Calculated properties

We ran harmonic transition-state theory on RPBE//rev-vdW-DF2 on the reaction C6H6* → cyclo[CCHCHCHCHCH]* + H* on Si-terminated tetragonal MoSi2(112) (remark: the reactant is unbound in this method, so this means little) and found that its log10 k_fwd (s⁻¹) at 200 °C is 6.5, its log10 k_fwd (s⁻¹) at 300 °C is 7.9 and its log10 k_fwd (s⁻¹) at 400 °C is 8.9.
We ran r²SCAN molecular dynamics on the recoil ejection of NH from the surface of β-Si3N4(0001) with 6.0 F and 6.0 NH per nm² (kick along the outward normal to the group NH as a whole, which has 2 N-Si bonds to the surface and whose N lies 1.32 Å below the highest atom, 1.50 nm² cell at 0 K, one trajectory after a recoil of 12.06 eV) and found that its largest force drawing NH back toward the surface is 7.78 eV/Å, its NH height relative to its initial position at maximum force is 0.89 Å, its polar emission angle of NH on clearing the surface is 42 degrees, its lateral center-of-mass kinetic energy of NH upon detachment from the surface is 0.39 eV, its kinetic energy of the NH group about its centre of mass as it comes free is 0.41 eV and its slab kinetic energy as NH clears the surface is 2.52 eV.
We ran rev-vdW-DF2 on the reaction SiF3* → SiF2* + F* on Ir(211) (remark: not checked against measurements) and found that its energy change of the surface reaction, each species adsorbed on its own is 0.42 eV.
When gaseous WBr3 (name: tungsten tribromide) is calculated with binary-encounter-Bethe (BEB) theory on Hartree-Fock orbitals with an ωB97M-V threshold (remark: not checked against measurements; Hartree-Fock's electronic state may differ from DFT's), the electron collisional ionisation rate coefficient in a Maxwellian plasma with kT_e = 2 eV is 6e-16 m³/s, the electron collisional ionisation rate coefficient in a Maxwellian plasma with kT_e = 3 eV is 4.4e-15 m³/s, the electron collisional ionisation rate coefficient in a Maxwellian plasma with kT_e = 5 eV is 2.7e-14 m³/s and the electron collisional ionisation rate coefficient in a Maxwellian plasma with kT_e = 10 eV is 1.3e-13 m³/s.
When [Ru(H2O)6]³⁺(aq) + NCS⁻(aq) ⇌ [Ru(NCS)(H2O)5]²⁺(aq) + H2O (ligand, in any protonation state: thiocyanate) is calculated with ωB97M-V/C-PCM//B3LYP-D4 with no outer waters (remark: the same calculation in ωB97M-V/SMD missed its lab check), the log K for binding at 25 °C is 17.5.
When an ordered monolayer of the alkene C8H8 (Si-H* + R-CH=CH2 → Si-CH2CH2R*, R = phenyl) on Si(111) surface whose outermost atoms are each bonded to one terminal H (3.91 × 10¹⁴ molecules/cm², 2 per cell) is calculated with r²SCAN+rVV10 on rev-vdW-DF2 geometries (remark: this kind of calculation missed its lab check; such changes were mostly too negative), the work function shift ΔΦ on coating (vacuum-level step, excluding band bending) is -0.50 eV.
When oxygen interstitial (O_i) in a-In-Ga-Zn-O with In:Ga:Zn = 1:1:2 (charge -2, as an oxide ion, with O bonded to In at 2.09 Å, In at 2.11 Å, In at 2.24 Å) is calculated with r2SCAN (remark: a learned potential made the glass), the highest harmonic wavenumber of the defect with the host atoms frozen is 530 cm⁻¹ and the Bader charge on that O atom is -1.27 e.
We ran LAK on r²SCAN geometries on an O atom (neighbours Ga at 1.87 Å (which has 3 O), In at 2.12 Å (6 O), In at 2.21 Å (6 O); 3.26 Å from the defect) at an O vacancy holding one H (charge 0; as H on metal; the missing O was bonded to 2 Ga and 1 Zn; nearest metals Zn at 1.8 Å, Ga at 1.9 Å, Ga at 1.9 Å, Zn at 3.2 Å and In at 3.3 Å) in amorphous-phase InGaZnO4 (remark: a learned potential made the glass; it may ionize in a larger cell; this form is never the stable one in HSE06) and found that its spin-up minus spin-down s-electron count in the atomic PAW sphere is 0.006 electrons and its l = 1 projected spin population in the atom's PAW augmentation sphere is 0.032 electrons.
We ran PBEsol on Nb cluster with 6 atoms on Ru(0001) (most stable configuration found, no reaction with the surface) (remark: the same calculation in r2SCAN+rVV10 missed its lab check; a larger cell may hold a lower, longer shape; the program warned about an electronic state) and found that its binding energy per atom relative to free atoms (positive = bound) is 7.52 eV.
We ran HSE06 ΔSCF on r²SCAN+rVV10 geometries on a C atom (in C12H14Hf; bonded to 3 H and C; 1.1 Å above the adsorbate-free surface's top heavy atom) of the adsorbed product of the step O-H* + O-Hf(MeCp)2(OMe)* → (O)2Hf(MeCp)2* + MeOH (earlier: Hf(MeCp)2Me(OMe) binds at O-H and loses Me as CH4) on OH-terminated m-HfO2(-111) (terminal OH: 2.3 nm⁻², bridging OH: 2.3 nm⁻²) (θ = 0.76 nm⁻²) (remark: its lab check passed, but had no case like this; the product may have lower forms) and found that its EB(C 1s) (adsorbate-free surface E_vac = 0, calibrated to one experimental line) is 290.33 eV.
When tetragonal BaCu8P4 (I4/m) (DFT-r2SCAN optimised crystal structure) is calculated with LAK, the G/A (ballistic) across (001) is 0.481 ×10¹⁵ S/m², the G/A (ballistic) across (100) is 0.265 ×10¹⁵ S/m², the G/A (ballistic) across (110) is 0.269 ×10¹⁵ S/m², the G/A (ballistic) across (101) is 0.466 ×10¹⁵ S/m² and the G/A (ballistic) across (111) is 0.453 ×10¹⁵ S/m².
When Mg_4 on single-layer WSe2 (most stable three-dimensional or standing geometry) is calculated with r²SCAN+rVV10, the shortest Mg-Mg distance in the cluster is 3.05 Å, the minimum distance to surface Se atoms is 3.00 Å, the net Bader charge of the cluster is 1.49 e, the net Hirshfeld spin moment of the cluster is 0.0 μB and the adhesion energy of the cluster to the support, without cluster relaxation energy (positive = attractive) is 0.87 eV.